{"compound": "polar orthorhombic (Pca21) HfO₂ with Mg on 6.25% of the cation sites and W on 6.25% of the cation sites", "system": "stress-free cell, one SQS of composition Hf₂₈Mg₂W₂O₆₄, uniform +P to -P reversal, polar ↔ spacer layers", "method": "DFT (PBEsol)", "remark": "not checked against measurements", "switching barrier E_b [meV per formula unit]": 65.3, "energy of the switched state relative to the initial state, with the dopant sites unchanged [meV per formula unit]": 3.6, "P_s = ΔP/2 along the c axis [μC/cm2]": 53.7}
{"compound": "polar orthorhombic (Pca21) HfO2 with Ag on 6.25% of the cation sites and compensating vacancies on 4.69% of the O sites", "system": "stress-free, one quasi-random Hf30Ag2O61 cell, uniform polarization reversal through the tetragonal structure", "method": "DFT (PBEsol)", "remark": "not checked against measurements; the tetragonal structure is no minimum here, so the path may pass by others", "switching barrier E_b [meV per formula unit]": 30.6, "energy of the switched state relative to the initial state, with the dopant sites unchanged [meV per formula unit]": 11.5, "P_s = ΔP/2 along the c axis [μC/cm2]": 40.4}
{"compound": "wurtzite BeO with Zn on 50% of the cation sites", "system": "stress-free, one quasi-random Be24Zn24O48 cell, uniform polarization reversal through the layered hexagonal structure", "method": "DFT-LDA", "remark": "not checked against measurements", "switching barrier E_b [meV per formula unit]": 262.2, "energy of the switched state relative to the initial state, with the dopant sites unchanged [meV per formula unit]": 6.9}
{"compound": "w-ZnO:Mn with Mn at 33.3% of cation sites", "system": "σ = 0, Zn₃₂Mn₁₆O₄₈ SQS (one configuration), lowest path found for P reversal of 48 f.u., no constraint on the path", "method": "HSE06 on r2SCAN+rVV10 geometries", "remark": "not checked against measurements; an electronic state is unsure; a structure has almost no gap, so the k-mesh may be too coarse; its saddle is one of uniform reversal", "switching barrier E_b [meV per formula unit]": 91.4}
{"compound": "polar orthorhombic (Pca21) ZrO₂ with Y on 12.5% of the cation sites and W on 6.25% of the cation sites", "system": "σ = 0, Zr₂₆Y₄W₂O₆₄ SQS (one configuration), homogeneous P reversal through P4_2/nmc", "method": "r2SCAN+rVV10", "remark": "not checked against measurements; the path passes a structure below both polar states; the tetragonal structure is distorted", "switching barrier E_b [meV per formula unit]": 18.4}
{"compound": "O-deficient orthorhombic Pca2_1 HfO₂ with uncompensated vacancies on 3.12% of the O sites", "system": "(001) film at -2% biaxial strain (Hf₃₂O₆₂ cell), uniform switching through the Pbcm phase, oxygen moving across the cation layers", "method": "DFT (PBEsol)", "remark": "not checked against measurements", "switching barrier E_b [meV per formula unit]": 133.2, "energy of the switched state relative to the initial state, with the dopant sites unchanged [meV per formula unit]": 0.0, "P_s = ΔP/2 along the c axis [μC/cm2]": 66.0}
{"compound": "wurtzite ZnO with Na on 4.17% of the cation sites and Ga on 4.17% of the cation sites", "system": "stress-free, one quasi-random Zn44Na2Ga2O48 cell, lowest unconstrained path found for polarization reversal in 48 formula units", "method": "HSE06 on r2SCAN+rVV10 geometries", "remark": "not checked against measurements", "switching barrier E_b [meV per formula unit]": 49.0}
{"compound": "ZnO:Se (wurtzite, 2.08% of anion sites substituted)", "system": "stress: 0, cell: Zn₄₈O₄₇Se, polarization reversal path: lowest found without constraints, formula units switched: 48", "method": "DFT (PBEsol)", "remark": "not checked against measurements", "switching barrier E_b [meV per formula unit]": 55.7}
{"compound": "polar orthorhombic (Pca21) ZrO₂ with La on 6.25% of the cation sites and Ta on 6.25% of the cation sites", "system": "(001) epitaxial film, biaxial strain of -2%, alloy modelled by one Zr₂₈La₂Ta₂O₆₄ SQS, spatially uniform switching where the spacer layers turn polar and the polar layers turn into spacers", "method": "DFT-LDA", "remark": "not checked against measurements", "switching barrier E_b [meV per formula unit]": 23.1, "energy of the switched state relative to the initial state, with the dopant sites unchanged [meV per formula unit]": -3.0, "P_s = ΔP/2 along the c axis [μC/cm2]": 58.5}
{"compound": "polar orthorhombic (Pca21) ZrO2 with Ge on 3.12% of the cation sites and Sn on 3.12% of the cation sites", "system": "stress-free, one quasi-random Zr30GeSnO64 cell, uniform polarization reversal through the tetragonal structure", "method": "r2SCAN+rVV10", "remark": "not checked against measurements", "switching barrier E_b [meV per formula unit]": 25.6, "energy of the switched state relative to the initial state, with the dopant sites unchanged [meV per formula unit]": 4.1, "P_s = ΔP/2 along the c axis [μC/cm2]": 47.8}
{"compound": "polar orthorhombic (Pca21) Hf0.5Zr0.5O2 with Er on 6.25% of the cation sites and compensating vacancies on 1.56% of the O sites", "system": "(001) film at -2% biaxial strain, one quasi-random Hf15Zr15Er2O63 cell, uniform polarization reversal through the tetragonal structure", "method": "DFT-LDA", "remark": "not checked against measurements", "switching barrier E_b [meV per formula unit]": 35.7, "energy of the switched state relative to the initial state, with the dopant sites unchanged [meV per formula unit]": 14.6, "P_s = ΔP/2 along the c axis [μC/cm2]": 55.7}
{"compound": "polar orthorhombic (Pca21) Hf₀.₅Zr₀.₅O₂ with Ga on 3.12% of the cation sites and P on 3.12% of the cation sites", "system": "stress-free cell, one SQS of composition Hf₁₅Zr₁₅GaPO₆₄, uniform +P to -P reversal, polar ↔ spacer layers", "method": "DFT (PBEsol)", "remark": "not checked against measurements; another path to the same state is lower", "switching barrier E_b [meV per formula unit]": 67.6}
{"compound": "polar o-ZrO₂ with 6.25% of the cations replaced by Er and 1.56% of the O sites left vacant as compensation", "system": "(001) epitaxial film, biaxial strain of 0%, alloy modelled by one Zr₃₀Er₂O₆₃ SQS, spatially uniform switching where the spacer layers turn polar and the polar layers turn into spacers", "method": "HSE06 on r2SCAN+rVV10 geometries", "remark": "not checked against measurements", "switching barrier E_b [meV per formula unit]": 32.9}
{"compound": "HfO₂ (orthorhombic, Pca21, polar) with 1.56% of the anions replaced by N and 1.56% by H", "system": "unclamped Hf₃₂O₆₂NH supercell, homogeneous polarization inversion that interconverts the polar and nonpolar layers", "method": "DFT (PBEsol)", "remark": "not checked against measurements; another path to the same state is lower", "switching barrier E_b [meV per formula unit]": 101.9}
{"compound": "polar orthorhombic (Pca21) ZrO2 with Mg on 3.12% of the cation sites and Nb on 6.25% of the cation sites", "system": "stress-free, one quasi-random Zr29Nb2MgO64 cell, uniform polarization reversal with the polar and spacer layers swapping roles", "method": "HSE06 on r2SCAN+rVV10 geometries", "remark": "not checked against measurements; the band's highest image may be no saddle; may be too low, as this method's own top may lie elsewhere; another path to the same state is lower", "switching barrier E_b [meV per formula unit]": 26.8}
{"compound": "Be-Ge co-doped wurtzite GaN with 4.17% Be and 4.17% Ge on the cation sites", "system": "σ = 0, Ga₄₄Be₂Ge₂N₄₈ SQS (one configuration), lowest path found for P reversal of 48 f.u., no constraint on the path", "method": "DFT-LDA", "remark": "not checked against measurements", "switching barrier E_b [meV per formula unit]": 118.3}
{"compound": "Mg-Zr co-doped wurtzite AlN with 8.33% Mg and 8.33% Zr on the cation sites", "system": "(0001) film, biaxial strain ε = -3%, one Al₄₀Mg₄Zr₄N₄₈ quasirandom cell, lowest-lying unconstrained +P to −P path found, 48 f.u.", "method": "r2SCAN meta-GGA", "remark": "not checked against measurements", "switching barrier E_b [meV per formula unit]": 86.5}
{"compound": "Mg-Hf co-doped wurtzite AlN with 8.33% Mg and 8.33% Hf on the cation sites", "system": "(0001) film, biaxial strain ε = -3%, one Al₄₀Mg₄Hf₄N₄₈ quasirandom cell, lowest-lying unconstrained +P to −P path found, 48 f.u.", "method": "r2SCAN+rVV10", "remark": "not checked against measurements", "switching barrier E_b [meV per formula unit]": 93.7}
{"compound": "polar o-ZrO₂ with 6.25% of the cations replaced by Ga and 1.56% of the O sites left vacant as compensation", "system": "(001) film, biaxial strain ε = -3%, one Zr₃₀Ga₂O₆₃ quasirandom cell, lowest-lying unconstrained +P to −P path found, 32 f.u.", "method": "DFT-LDA", "remark": "not checked against measurements; the path passes a structure below both polar states", "switching barrier E_b [meV per formula unit]": 29.0}
{"compound": "polar orthorhombic (Pca21) ZrO2 with La on 6.25% of the cation sites and compensating vacancies on 1.56% of the O sites", "system": "(111) film at +2% biaxial strain, one quasi-random Zr30La2O63 cell, uniform polarization reversal through the tetragonal structure", "method": "r2SCAN+rVV10", "remark": "not checked against measurements; the tetragonal structure is distorted", "switching barrier E_b [meV per formula unit]": 33.5, "energy of the switched state relative to the initial state, with the dopant sites unchanged [meV per formula unit]": 32.6, "P_s = ΔP/2 along the c axis [μC/cm2]": 39.0, "out-of-plane spontaneous polarization [μC/cm2]": 22.2}
{"compound": "w-ZnO:Ca with Ca at 8.33% of cation sites", "system": "(0001) film, biaxial strain ε = -1%, one Zn₄₄Ca₄O₄₈ quasirandom cell, lowest-lying unconstrained +P to −P path found, 48 f.u.", "method": "r2SCAN+rVV10", "remark": "not checked against measurements", "switching barrier E_b [meV per formula unit]": 62.3}
{"compound": "polar orthorhombic (Pca21) ZrO2 with Ca on 3.12% of the cation sites and W on 3.12% of the cation sites", "system": "stress-free, one quasi-random Zr30CaWO64 cell, uniform polarization reversal with oxygen crossing the cation planes, through Pbcm", "method": "DFT-LDA", "remark": "not checked against measurements", "switching barrier E_b [meV per formula unit]": 130.5, "energy of the switched state relative to the initial state, with the dopant sites unchanged [meV per formula unit]": 0.0, "P_s = ΔP/2 along the c axis [μC/cm2]": 66.6}
{"compound": "polar o-HfO₂ with 6.25% of the cations replaced by Lu and 1.56% of the O sites left vacant as compensation", "system": "(111) film, -2% biaxial strain, Hf₃₀Lu₂O₆₃ SQS cell, homogeneous polarization switching via Pbcm with O crossing the cation planes", "method": "DFT-LDA", "remark": "not checked against measurements", "switching barrier E_b [meV per formula unit]": 143.8, "energy of the switched state relative to the initial state, with the dopant sites unchanged [meV per formula unit]": 8.3, "P_s = ΔP/2 along the c axis [μC/cm2]": 66.0}
{"compound": "wurtzite ZnO doped with Sc (8.33% of cation sites), charge-compensated by cation vacancies (4.17% of cation sites)", "system": "σ = 0, Zn₄₂Sc₄O₄₈ SQS (one configuration), lowest path found for P reversal of 48 f.u., no constraint on the path", "method": "r2SCAN+rVV10", "remark": "not checked against measurements", "switching barrier E_b [meV per formula unit]": 44.5}